First-principles data

We ran r²SCAN on Pt_Si–O_i in diamond cubic elemental silicon (Fd-3m) (net charge 0 e) (remark: such values missed their lab check; one k-point can split like atoms by about 0.3 eV; the frozen core may make Si's shifts 10 to 20% too large) and found that its Si 2p EB(defective) − EB(pristine) in the initial-state picture for an atom 1.3 Å from the defect centre is 0.48 eV, its initial-state contribution to the Si 2p XPS binding-energy shift from the pristine crystal, averaged over 2 atoms 2.8 Å from the defect centre is 0.11 eV, its Si 2p EB(defective) − EB(pristine) in the initial-state picture for an atom 2.9 Å from the defect centre is 0.33 eV, its initial-state contribution to the Si 2p XPS binding-energy shift from the pristine crystal, averaged over 2 atoms 3.2 Å from the defect centre is -0.17 eV, its Si 2p EB(defective) − EB(pristine) in the initial-state picture for an atom 3.4 Å from the defect centre is -0.09 eV and its initial-state contribution to the Si 2p XPS binding-energy shift from the pristine crystal, averaged over 2 atoms 3.8 Å from the defect centre is -0.20 eV.